Calculated properties

Formula	Symmetry	Case	Functional	Remark	Result
gas-phase dissociation Co(CO)2(NO)(NCMe)⁻ (in loosely held pieces) → Co(CO)2(NCMe) + NO⁻	-	NCMe: acetonitrile	ωB97M-V//ωB97X-D3(BJ)	not checked against measurements; the ion may have a lower form; spin-contaminated	energy change on dissociation at 0 K 2.47 eV
free-standing (110)-cut membrane of rutile-structured GeO2 (P42/mnm) comprising 6 cationic layers	-	2×1 surface cell, unpassivated, 2 N substituting O plus 1 O vacancy per 36 Å² cell, dopants in the outermost cation layer	r²SCAN+rVV10	not checked against measurements	layer-resolved mean bond-vector change on doping, cation layer 1 from the dopant side 0.39 Å; layer-resolved mean bond-vector change on doping, cation layer 2 from the dopant side 0.06 Å; layer-resolved mean bond-vector change on doping, cation layer 3 from the dopant side 0.02 Å; layer-resolved mean bond-vector change on doping, cation layer 4 from the dopant side 0.01 Å; layer-resolved mean bond-vector change on doping, cation layer 5 from the dopant side 0.00 Å; layer-resolved mean bond-vector change on doping, cation layer 6 from the dopant side 0.00 Å
gaseous Nb(O)Et3	-	name: triethyloxoniobium	ωB97M-V//ωB97X-D3(BJ)	-	C 2p character of the vertically ionized orbital 60 %; Nb 4d character of the vertically ionized orbital 17 %; H 1s character of the vertically ionized orbital 12 %; O 2p character of the vertically ionized orbital 4 %; RMS radius of the vertically ionized orbital 1.6 Å
otherwise clean silicon(001) with the 2×1 reconstruction	-	reaction CH3* → CH2* + H* (decomposition of an adsorbed fragment; the group's H moves to a surface Si atom that is bonded to its site, and its C atom bonds to a surface Si atom that is bonded to its site) at neighbouring atoms of two dimers in one row (Si-CH3 and Si-H), simulation box cross-sectional area: 2.36 nm2	RPBE//r²SCAN+rVV10	not checked against measurements	reaction energy (to the product, at the best site found) 0.17 eV
a-In–Ga–Zn–O with cation ratio In:Ga:Zn = 1:3:6	-	O atom (bonded to 1 In, 1 Ga and 1 Zn; to 1 In, 1 Ga and 2 Zn without the defect; 1.75 Å from the defect) at interstitial H (charge -1; as a hydroxyl; nearest metals Zn at 2.6 Å, Zn at 2.6 Å, Zn at 2.6 Å, Ga at 2.6 Å and Zn at 2.8 Å)	HSE06 on r²SCAN geometries	such values missed their lab check; a learned potential made the glass; it may ionize in a larger cell; metals trap two of the electrons, and in HSE06 such forms are almost never as stable as charge +1; includes a lasting rearrangement of the glass; the sign means little, as η is near 1	nuclear quadrupole coupling constant C_Q of ¹⁷O -1.84 MHz
bare amorphous Al2O3	-	intact adsorbed TiCl4, coverage 0.90 per nm²	r²SCAN on r²SCAN+rVV10 geometries	one small patch, and a learned potential made the glass; at best metastable, as a reacted form is lower	adsorption-induced vacuum level shift ΔE_vac (relative to the surface without adsorbate) 0.37 eV
Ni2Al3	P-3m1	off-center H on Al's site, the 2d Al site	RPBE	not checked against measurements	relative formation energy of H (most stable site = 0) under extreme Ni-rich conditions, at which a native defect forms at no energy cost 1.49 eV
wurtzite GaN	P63mc	Zn on Ga's site next to interstitial Be, charge +1, Cs symmetry, local vibrational mode: the highest of 7	r2SCAN meta-GGA	-	ν_harm 889 cm^-1
a single Cu adatom on two layers of pseudomorphic Cu on Mo(110)	-	-	GGA-PBEsol	not checked against measurements; it may sink or react before it hops; the adatom is partly embedded, or the surface buckles under it; the added element's arrangement is assumed	E_d (hopping, easiest direction) 0.208 eV; second-lowest directional hopping barrier for surface diffusion 0.288 eV
cubic ZrC	No. 225	solute Zn atoms, chemical potentials bounded by the elemental phases or spontaneous vacancy formation, competing compounds not considered	optB86b-vdW on r²SCAN geometries	not checked against measurements	activation energy for interstitial diffusion at equilibrium under Zr-rich conditions, referenced to the most stable site 5.34 eV; activation energy for interstitial diffusion at equilibrium under C-rich conditions, referenced to the most stable site 4.16 eV
α-quartz SiO2	P3221	Hf on Si's site next to interstitial O, in its lowest form at each charge	DD-r²SCAN	not checked against measurements	minimum principal component of the elastic dipole tensor for q = 0 (positive = expansive) 2.4 eV; median of the three elastic dipole tensor eigenvalues for the defect with charge 0 (positive when the crystal tends to expand) 8.2 eV; largest principal value of the elastic dipole tensor in charge state 0 (positive for lattice expansion) 10.7 eV
amorphous gallium zinc oxide with an atomic Ga:Zn ratio of 2:1	-	O atom (bonded to 2 Ga and 1 Zn; 2.75 Å from the defect) at an O vacancy (charge 0; the missing O was bonded to 2 Ga and 1 Zn; nearest metals Ga at 1.5 Å, Ga at 1.6 Å, Zn at 1.6 Å, Zn at 3.7 Å and Ga at 3.8 Å)	HSE06 on r²SCAN geometries	such values missed their lab check; a learned potential made the glass	nuclear quadrupole coupling constant C_Q of ¹⁷O 5.47 MHz
amorphous In-Zn oxide (In:Zn = 1:1)	-	O atom (of those within 4 Å) whose 1s level changes most at an O vacancy (charge +2)	r²SCAN with a full core hole	such values missed their lab check; a learned potential made the glass; some sites aren't minima in HSE06; some sites include a lasting rearrangement of the glass	E_centroid (O K-edge XAS, 528–548 eV, 1 eV broadening, calibrated to expt. ZnO peak, avg. of the 9 sites bonded to 2 In + 2 Zn) 538.28 eV; center of gravity of the O K-edge absorption from 528 to 548 eV (mean of the 4 sites coordinated to 3 In, 1 eV broadening, energy scale calibrated to the measured ZnO peak) 538.21 eV; E_centroid (O K-edge XAS, 528–548 eV, 1 eV broadening, calibrated to expt. ZnO peak, avg. of the 8 sites bonded to 3 In + 1 Zn) 538.15 eV; E_centroid (O K-edge XAS, 528–548 eV, 1 eV broadening, calibrated to expt. ZnO peak, avg. of the 6 sites bonded to 1 In + 3 Zn) 538.58 eV; mean change in the oxygen K-edge X-ray absorption onset energy of the same atom on introducing the defect (32 sites) -0.19 eV; lowest value over 32 sites of the oxygen K-edge X-ray absorption onset shift, referenced to the same atom without the defect -1.15 eV
interstitial hydrogen near the Al2O3/Si(001) heterointerface	-	0.0 Å into the amorphous Al2O3 from interface 2, the lower (001) face of Si against Al2O3, bonded to 1 Si at charge +1, bonded to 1 Si at charge -1	HISS	one site in one model; shallow levels aren't counted	charge state of lowest formation energy with E_F at the silicon valence band edge 1 e; charge state of lowest formation energy at the Si conduction band minimum -1 e
amorphous gallium zinc oxide with an atomic Ga:Zn ratio of 1:5	-	Zn atom (bonded to 3 O and 1 H; to 4 O without the defect; 1.74 Å from the defect) at an O vacancy holding two H (charge +2; as one H on metal and a hydroxyl; the missing O was bonded to 4 Zn; nearest metals Zn at 1.9 Å, Zn at 2.0 Å, Zn at 2.4 Å, Zn at 2.7 Å and Zn at 3.5 Å)	r2SCAN meta-GGA	not checked against measurements; a learned potential made the glass; without the cell's charged background, about 0.2 eV higher per unit of positive charge; with the core hole its sign may differ	initial-state Zn 1s core-level shift (CLS) from the mean Zn binding energy in the defect-free film 0.77 eV; Zn 1s BE shift (initial state only, same atom, defective minus pristine) 1.07 eV
pristine hexagonal La2O3(0001)	-	surface O atom (bonded to 4 La; 1.0 Å below the adsorbate-free surface's top heavy atom) beside reacted SiH2Cl2 (split into ClH2Si (on La and O) and Cl (on La)), coverage = 0.83/nm2	HSE06 ΔSCF on r²SCAN+rVV10 geometries	its lab check passed, but had no case like this; other products may be lower; a little less sure, as it converged slowly	O 1s core-level binding energy (CLBE, from the surface's pre-adsorption vacuum level, aligned to one measured peak) 532.93 eV